DFT results

At the PBEsol on HSE06 geometries level, Al on Sn's site in rutile SnO2 in P42/mnm (charge +1, spin 1, about C1 symmetry, nucleus: Sn with 6 O at 2.06 to 2.08 Å, 4.67 Å from the atom with the most spin) (remark: not a gapped ground state in this method; the isotropic part lacks core polarization) shows an isotropic component of the tin-119 hyperfine tensor of 18.8 MHz and a ¹¹⁹Sn dipolar hyperfine coupling T (A∥ = a_iso + 2T) of -0.47 MHz.